DFT results

La2PdAgAs2O2 (P-4m2, tetragonal) was studied in DFT (r2SCAN), where its minimum lanthanum–oxygen bond distance d_min equals 2.41 Å, its minimum silver–arsenic bond distance d_min equals 2.56 Å and its minimum palladium–arsenic bond distance d_min equals 2.56 Å.
Within DFT (r2SCAN), RbLi2(BH4)3 (P6_222, hexagonal) is found to have a density ρ of 1.33 g/cm3.
Within DFT (r2SCAN), PtAg2Au (C2/m, monoclinic) is found to have a total DOS at the Fermi energy calculated with SOC of 0.38 per eV per atom.
Within DFT (r2SCAN), CsV2OS2 (P4/mmm, tetragonal) is found to have a V 3d projected DOS at the Fermi level (states/eV per V atom) of 0.56, an O 2p projected DOS at the Fermi level (states/eV per O atom) of 0.15 and a S 3p projected DOS at the Fermi level (states/eV per S atom) of 0.024.
Within r²SCAN+rVV10, Tl2PtRh2Se6 (C2/m, monoclinic) is found to have a calculated direct band gap with SOC of 0.34 eV.
WMnP (Pnma, orthorhombic) was studied in DFT (r2SCAN), where its W-site μ_spin magnitude (incl. SOC) equals 0.26 Bohr magnetons and its Mn-site μ_spin magnitude (incl. SOC) equals 2.10 Bohr magnetons.
Within DFT (r2SCAN), Ca2ZnSnO5 (Cmc2_1, orthorhombic) is found to have an elastic constant C11 of 269 GPa, an elastic constant C12 of 67.7 GPa, an elastic constant C13 of 17.2 GPa, an elastic constant C22 of 221 GPa, an elastic constant C23 of 46.2 GPa and an elastic constant C33 of 4.8 GPa.
Within DFT (r2SCAN), RbPb2BiO4 (C2, monoclinic) is found to have an average Bader volume per Rb atom of 26.0 Å^3, an average Bader volume per Pb atom of 27.5 Å^3, an average Bader volume per Bi atom of 24.4 Å^3 and an average Bader volume per O atom of 15.6 Å^3.
Within DFT (r2SCAN), Ca2InSn (P4/mmm, tetragonal) is found to have a ħω_p of 5.78 eV, a Fermi velocity vF (rms) of 9.03 ×10⁵ m/s, a λ × ρ0 of 13.7 ×10⁻¹⁶ Ω m², a minimum plasma frequency of 5.45 eV, a maximum plasma frequency of 5.94 eV and a resistivity–mean free path product along the best axis of 13.0 ×10⁻¹⁶ Ω m².
AgHg2InTe4 (I-42m, tetragonal) was studied in r²SCAN+rVV10, where its volume per atom equals 34.1 Å3/atom.
K2SrV4O12 (P4/nbm) was studied in DFT (r2SCAN), where its minimum vanadium–oxygen bond distance d_min equals 1.64 Å, its minimum strontium–oxygen bond distance d_min equals 2.60 Å and its minimum potassium–oxygen bond distance d_min equals 2.71 Å.
Tl2SnF6 (P-3m1, trigonal) was studied in DFT (r2SCAN), where its energy offset between the first and second valence bands equals 0.00 eV.
Y5Cu2Te2 (Cmce, orthorhombic) was studied in r²SCAN+rVV10, where its calculated VBM–CBM gap equals 0.00 eV.
Ca2Pt4P3 (I-4m2, tetragonal) was studied in DFT (r2SCAN), where its enthalpy of formation equals -1.07 eV/atom.
Ra2LaPaO6 (Fm-3m) was studied in DFT (r2SCAN), where its energy offset between the first and second valence bands equals 0.00 eV.
Mg4ZrPt5 (P4/mmm) was studied in DFT (r2SCAN), where its total DOS at the Fermi energy calculated with SOC equals 0.37 per eV per atom and its cohesive energy per atom with spin-orbit coupling (SOC) equals 4.71 eV/atom.